Simulation summary

| formula | space group | system | functional | remark | result |
|---|---|---|---|---|---|
| CoMgSb | F-43m, no. 216 | - | HISS | - | lowest zone-center optical phonon frequency (negative if imaginary) 197.0 cm^-1 |
| IBrCl2 | P-1, no. 2 | at 8 GPa | DFT (LDA) | - | cell volume per atom 22.7 Å3/atom |
| Al2Ga2PAs3 | Cm, no. 8 | - | r²SCAN+D3(BJ) | without LO-TO splitting | ω_max(Γ) 418 cm^-1 |
| WNb2Si6 | C222, no. 21 | - | DFT-PBEsol | without LO-TO splitting | ω_max(Γ) 422 cm^-1 |
| NaPS2 | C2/c, no. 15 | - | AM05 | - | effective mass of electrons 0.45 m₀ |
| GaCoFeHf | F-43m, no. 216 | - | mBEEF | - | cell volume per atom 13.0 Å3/atom |
| BeRb4As2 | R-3m, no. 166 | - | r²SCAN+D3(BJ) | - | hole effective mass (harmonic mean over directions) 1.936 m₀ |
| Al5GaSb6 | C222, no. 21 | - | DFT-PBEsol | - | cell volume per atom 29.2 Å3/atom |
| BaKP | F-43m, no. 216 | - | hybrid DFT (HSE06) | doubtful | hole effective mass (harmonic mean over directions) 1.244 m₀ |
| RhVNb2 | P4/mmm, no. 123 | (001) plane strained biaxially by +1.5% | DFT-PBEsol | - | cell volume per atom 15.6 Å3/atom |
| TiHf3O8 | Immm, no. 71 | - | DFT (r2SCAN) | - | cell volume per atom 12.0 Å3/atom |
| Cd3Zn3SeTe5 | P3m1, no. 156 | - | DFT-PBEsol | doubtful: the gap is so narrow that the bands may be inverted | hole effective mass (harmonic mean over directions) 0.170 m₀ |